First-principles data

r2SCAN+rVV10 run on α-cristobalite SiO₂(101) surface with 4.9 NH₂/nm², band of the rock of CH3 bonded to C (mixed with the rock of CH3 bonded to N; rock of CH2 bonded to C and N; the highest in wavenumber of 3 such; one mode per cell) at the reacting site after the step N-H* + Hf(NEtMe)4 → N-Hf(NEtMe)3* + HNEtMe, 1.6 nm² surface cell (remark: not checked against measurements; one of several forms of this termination; the product may have lower forms) finished: infrared intensity (per cell, field normal to the surface) = 12 km/mol